Simulation summary

Crystal; Space group; Case; measured; Method; Remark; Result
titanium aluminum indium carbide Ti6AlInC2; Pmma; biaxial ε∥ = -1.5%, (100) plane; -; LDA; -; electronic DOS in a window of about ±0.4 eV centered on the Fermi energy 0.657 states/eV per atom
Pt7NiGe3Si5; Pm; +1.2% biaxial strain in the (001) plane; -; PBE; -; electronic DOS in a window of about ±0.4 eV centered on the Fermi energy 0.273 states/eV per atom
hexagonal Laves phase NbCr2; -; -; -; PBE; -; electronic DOS in a window of about ±0.4 eV centered on the Fermi energy 1.087 states/eV per atom
Cu2PBr; P-6m2; 4 GPa; -; LDA; -; electronic DOS in a window of about ±0.4 eV centered on the Fermi energy 0.332 states/eV per atom
La2Ag17 intermetallic; R-3m; -; -; r²SCAN; -; electronic DOS in a window of about ±0.4 eV centered on the Fermi energy 0.445 states/eV per atom
Mn2PCl; P4mm; -; -; PBE; doubtful; electronic DOS in a window of about ±0.4 eV centered on the Fermi energy 0.356 states/eV per atom
cobalt nickel silicide CoNi3Si8; Cmmm; uniaxially strained by +1% along [001]; -; PBE; -; "electronic DOS in a window of about ±0.4 eV centered on the Fermi energy 0.216 states/eV per atom; E(ε) − E(0) 0.661 meV/atom; uniaxial stress σ (positive in tension) 1.776 GPa"
T2-V5B2Si; -; -; -; r²SCAN; -; electronic DOS in a window of about ±0.4 eV centered on the Fermi energy 0.429 states/eV per atom
CsSb2Se6; Fd-3m; 3 GPa; -; PBE; -; electronic DOS in a window of about ±0.4 eV centered on the Fermi energy 0.481 states/eV per atom
Be2Mn intermetallic; P63/mmc; biaxial ε∥ = +0.8%, (0001) plane; -; PBEsol; -; "electronic DOS in a window of about ±0.4 eV centered on the Fermi energy 0.642 states/eV per atom; E(ε) − E(0) 1.423 meV/atom; ⟨σ∥⟩ (tension positive) 3.671 GPa"
hafnium molybdenum silicide HfMoSi; Pnma; +4.5% (001) biaxial strain, out-of-plane dimension fixed; -; PBEsol; doubtful: the average over energy may be far from the value at the Fermi level itself, and can even change the other way; electronic DOS in a window of about ±0.4 eV centered on the Fermi energy 0.473 states/eV per atom
copper manganese vanadium sulfide CuMnV2S7; C2; -; -; PBE; -; "electronic DOS in a window of about ±0.4 eV centered on the Fermi energy 0.527 states/eV per atom; spin polarization around the Fermi energy 14.97 %; maximum spin magnetic moment on a single atom 3.030 Bohr magnetons"
FePtB; Cm; -; -; PBE; -; "electronic DOS in a window of about ±0.4 eV centered on the Fermi energy 0.677 states/eV per atom; spin polarization around the Fermi energy -39.00 %; maximum spin magnetic moment on a single atom 2.430 Bohr magnetons"
hexagonal Mo5Si3; -; ε = -3% along [0001], all other strain components zero; -; r²SCAN; -; "electronic DOS in a window of about ±0.4 eV centered on the Fermi energy 0.732 states/eV per atom; E(ε) − E(0) 19.31 meV/atom; uniaxial stress σ (positive in tension) -14.45 GPa"
copper oxide Cu3O4; I41/amd; -; -; r²SCAN; -; electronic DOS in a window of about ±0.4 eV centered on the Fermi energy 0.653 states/eV per atom
Ti2Fe3Ga intermetallic; P63/mmc; -; -; PW91; doubtful; "electronic DOS in a window of about ±0.4 eV centered on the Fermi energy 0.692 states/eV per atom; spin polarization around the Fermi energy 5.13 %; maximum spin magnetic moment on a single atom 1.650 Bohr magnetons"
pyrite PdSe2; -; ε = -3% along [111], all other strain components zero; -; SCAN; -; electronic DOS in a window of about ±0.4 eV centered on the Fermi energy 0.534 states/eV per atom
Ni4Cu5Sn3; P3m1; -; -; LDA; -; electronic DOS in a window of about ±0.4 eV centered on the Fermi energy 0.416 states/eV per atom
CoAuAg2 intermetallic; Pmm2; spins antiparallel between neighbouring (001) planes; -; PBEsol; -; "electronic DOS in a window of about ±0.4 eV centered on the Fermi energy 0.925 states/eV per atom; maximum spin magnetic moment on a single atom 1.744 Bohr magnetons; ΔE vs. the FM-initialized calculation 12.74 meV per Co atom"
RuCuAl2 intermetallic; Amm2; biaxial ε∥ = -1%, (001) plane; -; PBEsol; -; "electronic DOS in a window of about ±0.4 eV centered on the Fermi energy 0.336 states/eV per atom; E(ε) − E(0) 1.901 meV/atom; ⟨σ∥⟩ (tension positive) -2.190 GPa"
cobalt nickel silicide CoNi4Si10; C2/m; biaxial ε∥ = -1%, (001) plane; -; PBEsol; -; "electronic DOS in a window of about ±0.4 eV centered on the Fermi energy 0.219 states/eV per atom; E(ε) − E(0) 1.796 meV/atom; ⟨σ∥⟩ (tension positive) -2.100 GPa"
Ta2W2Se5Te3; P3m1; -2.25% (0001) biaxial strain, out-of-plane dimension fixed; -; PBE+D3(BJ); doubtful: the average over energy may be far from the value at the Fermi level itself, and can even change the other way; electronic DOS in a window of about ±0.4 eV centered on the Fermi energy 0.445 states/eV per atom
CoNi7Si3Ge; Pm; uniaxially strained by +2.4% along [001]; -; PBEsol; -; "electronic DOS in a window of about ±0.4 eV centered on the Fermi energy 0.449 states/eV per atom; E(ε) − E(0) 4.244 meV/atom; uniaxial stress σ (positive in tension) 5.123 GPa"
vanadium carbide V2C; Fd-3m; -; -; RPBE; -; electronic DOS in a window of about ±0.4 eV centered on the Fermi energy 0.937 states/eV per atom
magnesium nickel titanium oxide MgNiTi4O8; F-43m; -; -; PBE; -; electronic DOS in a window of about ±0.4 eV centered on the Fermi energy 0.557 states/eV per atom
Ge2SbInTe5; P3m1; ordered P3m1 structure with 10% unlike-atom pairs; -; rVV10; -; "electronic DOS in a window of about ±0.4 eV centered on the Fermi energy 0.383 states/eV per atom; energy measured from that of the P3m1 ordering with an unlike-pair fraction of 20% 2.391 meV/atom"
RbAu4Al6 intermetallic; P-6m2; -; -; PBEsol+D3; -; electronic DOS in a window of about ±0.4 eV centered on the Fermi energy 0.294 states/eV per atom
lanthanum osmium antimonide LaOs4Sb12; Im-3; 2 GPa; -; LDA; doubtful; electronic DOS in a window of about ±0.4 eV centered on the Fermi energy 0.317 states/eV per atom
Fe; Im-3m; ferromagnetically ordered; Fe (Im-3m): ordered moment 2.2 μB (for Fe, polarized neutron diffraction); LDA; -; "electronic DOS in a window of about ±0.4 eV centered on the Fermi energy 1.106 states/eV per atom; spin polarization around the Fermi energy 25.51 %; maximum spin magnetic moment on a single atom 1.919 Bohr magnetons"
monoclinic RhBi2; -; -; -; LDA; -; electronic DOS in a window of about ±0.4 eV centered on the Fermi energy 0.374 states/eV per atom
cubic Mo4GaSe8; -; biaxial ε∥ = +1.6%, (001) plane; -; LDA; doubtful; electronic DOS in a window of about ±0.4 eV centered on the Fermi energy 0.387 states/eV per atom
tungsten molybdenum rhenium sulfide WMo2ReS8; Pmm2; -; -; rev-vdW-DF2; -; electronic DOS in a window of about ±0.4 eV centered on the Fermi energy 0.239 states/eV per atom